Simulation summary

formula & space group & case & functional & remark & result \\
\hline
ordered SnS$_{0.5}$Se$_{0.5}$Te & No. 156 & -1% biaxial strain in the (0001) plane & rVV10 & doubtful: it relaxed to a cell whose proportions differ from the given one's by over 8% & lowest optical phonon frequency at Γ (imaginary shown as negative) 23.17 cm^-1 \\
ordered Sc$_{2}$Mo$_{0.5}$W$_{0.5}$N$_{4}$ & No. 22 & - & optB88-vdW & doubtful: it includes the strain energy of another functional's geometry & formation energy from the elements -1.32 eV atom⁻¹ \\
In$_{2}$BiP & No. 115 & - & DFT (PBEsol) & - & directionally averaged lattice thermal conductivity κ$_{L}$ at room temperature 4.280 W/(m K); lattice thermal conductivity κ$_{⊥}$ (normal to c) at room temperature 4.653 W/(m K); c-axis phonon thermal conductivity κ$_{ph}$ at room temperature 3.534 W/(m K); mean κ$_{lat}$ of the monoisotopic crystal at room temperature 4.283 W/(m K) \\
Ca4AsSeSCl & I-4m2 & - & DFT (r2SCAN) & - & static k value 12.0 \\
Na$_{2}$AuCoO$_{4}$ & No. 8 & -0.75% biaxial strain in the (100) plane & DFT (PBEsol) & doubtful: it relaxed to a cell whose proportions differ from the given one's by over 8% & maximum phonon frequency at Γ (simulation cell) 663.0 cm^-1; maximum local spin moment 1.451 μ_B; strain-induced change in total energy 0.475 meV atom⁻¹; ⟨σ$_{∥}$⟩ (tension positive) -0.737 GPa \\
ordered Sn$_{0.25}$Si$_{0.75}$ & No. 115 & at 0.5 GPa & DFT (r2SCAN) & - & calculated lowest direct band-gap energy E$_{dir}$ 0.682 eV \\
Sr$_{2}$AlSbO$_{6}$ & No. 87 & - & hybrid DFT (HSE06) & - & formation energy from the elements -2.59 eV atom⁻¹ \\
InGa$_{2}$TeSe$_{2}$ & No. 156 & +2.4% biaxial strain in the (0001) plane & r²SCAN+D3(BJ) & - & lowest optical phonon frequency at Γ (imaginary shown as negative) 15.64 cm^-1 \\
ordered Mg$_{0.5}$Hg$_{0.5}$SiAs$_{1.5}$P$_{0.5}$ & No. 1 & - & DFT (PBEsol) & - & bulk modulus 68 GPa \\
BaMnNiAs$_{2}$ & No. 22 & - & PBEsol+SOC & - & electronic DOS in a window of about ±0.4 eV centered on the Fermi energy 0.719 states/eV per atom; maximum local spin moment 2.877 μ_B; maximum absolute local orbital moment 0.018 μ_B \\
IrPd$_{3}$Cu$_{4}$ & No. 123 & - & MACE-MPA-0 (machine-learned potential) & - & shear modulus (VRH average) 40.93 GPa; modulus of elasticity (Hill average) 112.5 GPa; elastic stiffness constant C$_{11}$ 205.8 GPa; elastic stiffness constant C$_{12}$ 96.48 GPa; elastic stiffness constant C$_{13}$ 145.8 GPa; elastic stiffness constant C$_{33}$ 154.0 GPa \\
TlLiZn$_{3}$O$_{4}$ & No. 8 & on the lattice of TlLiCd3O4 & hybrid DFT (HSE06) & doubtful: a control may not isolate what it is meant to, or may not be quite as described & calculated energy band gap 3.10 eV \\
TiSi2-type RuAl$_{2}$ & - & -0.75% uniaxial strain along [010] & HISS & - & mean atomic volume 13.4 Å³ per atom \\
MgSn$_{2}$ & No. 166 & - & r²SCAN+rVV10 & - & electronic DOS in a window of about ±0.2 eV centered on the Fermi energy 0.286 states/eV per atom; avg. Fermi velocity v$_{F}$ 8.300 10⁵ m/s \\
Sr$_{2}$CaInN & No. 123 & - & DFT (r2SCAN) & - & ρλ along the c-axis 17.02 10⁻¹⁶ Ω m² \\
Ca$_{2}$AgSi & No. 225 & - & LDA+SOC & - & electronic DOS in a window of about ±0.2 eV centered on the Fermi energy 0.445 states/eV per atom; avg. Fermi velocity v$_{F}$ 5.285 10⁵ m/s \\
TaRu$_{2}$Ti & No. 225 & - & DFT (LDA) & - & electronic DOS in a window of about ±0.2 eV centered on the Fermi energy 0.912 states/eV per atom; avg. Fermi velocity v$_{F}$ 3.362 10⁵ m/s \\
CsNaPH & No. 156 & - & DFT (PBEsol) & - & lowest optical phonon frequency at Γ (imaginary shown as negative) 84.17 cm^-1; direction-averaged optical dielectric constant 4.915; static refractive index n(0) averaged over directions 2.217 \\
Ba$_{3}$In$_{2}$O$_{6}$ & No. 139 & -1% uniaxial strain along [110] & DFT (PBEsol) & without LO-TO splitting & ω$_{max}$(Γ) 559 cm^-1 \\
MgHfF$_{6}$ & No. 225 & - & PET-MAD-S 1.6+D3(BJ) (machine-learned potential) & - & lowest optical phonon frequency at Γ (imaginary shown as negative) 14.14 cm^-1 \\
ordered CdS$_{0.75}$Te$_{0.25}$ & No. 160 & - & PET-OMAD-S (machine-learned potential) & - & lowest optical phonon frequency at Γ (imaginary shown as negative) 26.43 cm^-1 \\
Cd$_{2}$ZnSe$_{3}$ & No. 156 & - & hybrid DFT (HSE06) & - & mean atomic volume 27.0 Å³ per atom \\
Pd$_{2}$Cu & No. 139 & - & EAM (force field) & without LO-TO splitting & ω$_{max}$(Γ) 208 cm^-1 \\
VCo$_{3}$Al$_{2}$ & No. 123 & - & r²SCAN+rVV10 & - & magnetic moment per atom 0.38 Bohr magnetons per atom \\
AuSb & No. 63 & - & DFT (r2SCAN) & - & cell parameter a 5.264 Å; b lattice parameter 7.918 Å; c 4.792 Å; calculated density 10.60 g/cc; mean NN distance 2.774 Å \\
Zr$_{4}$ZnSn & No. 97 & - & SCAN & - & electronic DOS in a window of about ±0.2 eV centered on the Fermi energy 1.025 states/eV per atom \\
BaAuZn$_{2}$Sn & No. 107 & - & SevenNet-l3i5 (machine-learned potential) & - & mean atomic volume 25.2 Å³ per atom \\
Ti2CN & Pmma & - & rev-vdW-DF2 & - & electronic DOS in a window of about ±0.2 eV centered on the Fermi energy 0.438 states/eV per atom \\
Ti$_{2}$CuIn & No. 123 & - & r²SCAN+SOC & - & magnetic moment per atom 0.57 Bohr magnetons per atom \\
Hg$_{3}$Mg$_{3}$S$_{5}$Te & No. 156 & - & DFT (PBEsol) & - & shear modulus (VRH average) 14.77 GPa; modulus of elasticity (Hill average) 40.58 GPa; elastic stiffness constant C$_{11}$ 76.85 GPa; elastic stiffness constant C$_{12}$ 48.33 GPa; elastic stiffness constant C$_{13}$ 38.15 GPa; elastic stiffness constant C$_{33}$ 79.48 GPa \\
Ag4C2SO5 & Pm & - & DFT (PBEsol) & - & formation energy from the elements -0.62 eV atom⁻¹ \\
ordered AlP$_{0.75}$Sb$_{0.25}$ & No. 160 & +1.2% uniaxial strain along [0001] & PET-MAD-S 1.6 (machine-learned potential) & - & directionally averaged lattice thermal conductivity κ$_{L}$ at room temperature 30.95 W/(m K); lattice thermal conductivity κ$_{⊥}$ (normal to c) at room temperature 40.48 W/(m K); mean κ$_{lat}$ of the monoisotopic crystal at room temperature 31.20 W/(m K) \\